{"formula": "In1 P1", "case": "P-vacancy pair (PIn–VIn), charge 0, spin 1/2, about Cs symmetry, nucleus: In with 4 P at 2.51 to 2.73 Å, 6.27 Å from the atom with the most spin, mean of 2 alike", "xc": "PBEsol on HSE06 geometries", "remark": "a lower, rearranged state exists; the isotropic part lacks core polarization", "A_iso(¹¹⁵In) [MHz]": 52.9, "axial hyperfine parameter b for indium-115 (with A∥ = a + 2b) [MHz]": 4.90}
{"formula": "c-In2O3", "case": "Al-N pair (AlIn–NO), charge 0, spin 1/2, on the In site with 6 O at a mean 2.18 Å, about C1 symmetry, nucleus: In with 5 O at 2.14 to 2.29 Å and 1 N at 2.22 Å, 2.22 Å from the atom with the most spin", "xc": "r²SCAN on HSE06 geometries", "remark": "the isotropic part lacks core polarization", "A_iso(¹¹⁵In) [MHz]": -180, "axial hyperfine parameter b for indium-115 (with A∥ = a + 2b) [MHz]": -3.65}
{"formula": "Ga1 In1 O4 Zn1", "sg": "P2/m, monoclinic", "case": "W-vacancy pair (WIn–VZn), Ga and Zn ordered in rows, charge 0, spin 1/2, on the In site with 6 O at a mean 2.19 Å, about C1 symmetry, nucleus: In with 6 O at 2.14 to 2.24 Å, 3.34 Å from the atom with the most spin", "xc": "DD-PBE0 on HSE06 geometries", "remark": "sensitive to the k-mesh; the isotropic part lacks core polarization", "A_iso(¹¹⁵In) [MHz]": 270, "axial hyperfine parameter b for indium-115 (with A∥ = a + 2b) [MHz]": 4.09}